Computed values

Crystal	Symmetry	System	Method	Calculated band gap [eV]	experiment
WPt5Cu4	P4/mmm	(110) surface, 7.8 Å film	HISS	0.00	-
B-Ta2O5	C2/c	(001) surface, 13.4 Å film	HSE06	4.30	Ta2O5 (phase not stated): band gap = 4.0 eV (n-type)